First-principles data

When NbWRuNi$_5$ (space group Pmm2) is calculated with DFT-r2SCAN, the lattice parameter along the a axis is 3.634 Å, the b lattice parameter is 3.751 Å, the c is 7.237 Å, the crystal density is 11.30 g/cm³, the mean nearest-neighbour (NN) spacing is 2.542 Å and the shortest center-to-vertex distance in the Ni coordination polyhedron is 2.498 Å.